Computed values

| formula | symmetry | system | functional | remark | result |
|---|---|---|---|---|---|
| Pb3SSeTe | I4mm | (100) surface, 8.7 Å film | PBE | - | electron affinity 3.85 eV |
| NbMoAs2 | P-6m2 | - | SevenNet-l3i5 (machine-learned potential) | - | energy of formation -0.17 eV/atom |
| Ga4As3P | P-43m | - | PBEsol | - | lattice constant a 5.604 Å |
| AlBAs2(11-20) surface | R3m | 9.3 Å film | revPBE+D3(BJ) | - | ionization energy 4.84 eV |
| Ti2Mo3 | - | (100) film, about 13 Å thick ({211} on the underlying cubic axes), with Nb for the outermost Ti | PBE | doubtful | density of states within about 0.2 eV of the Fermi level 0.836 states/eV per atom |
| TiCu2Al | P4mm | (110) surface, 10.3 Å film | PBEsol | - | density of states within about 0.2 eV of the Fermi level 0.752 states/eV per atom |
| ordered Ta0.25Nb0.75C | Pmm2 | titanium on the tantalum site (Ti_Ta), 1 in 4 | PBEsol | - | density of states within about 0.4 eV of the Fermi level 0.244 states/eV per atom |
| ordered Ta0.5Nb0.5N | Imm2 | - | LDA | - | density of states within about 0.4 eV of the Fermi level 0.098 states/eV per atom |